Calculated properties

Crystal  Symmetry  Case  Theory  Energy to liberate solid I (RPA) [eV per I atom]
InCs4I5  P4  reaction: release_I  the RPA on a reaction (on r²SCAN's orbitals)  0.94
AuInI4  P21/m  reaction: release_I  the RPA on a reaction (on r²SCAN's orbitals)  -0.09